DFT results

We ran r²SCAN on GdNiSi2 (Cmcm) and found that its magnetic moment per atom is 0.0 μ_B/atom.
We ran r²SCAN on La3CoAg (Pnma) and found that its magnetic moment per atom is 0.0 μ_B/atom.
When BaSr2In (P4mm) is calculated with r²SCAN, the magnetic moment per atom is 0.0 μ_B/atom.
When CrHf3Te8 (R-3m) is calculated with r²SCAN+rVV10, the magnetic moment per atom is 0.0 μ_B/atom.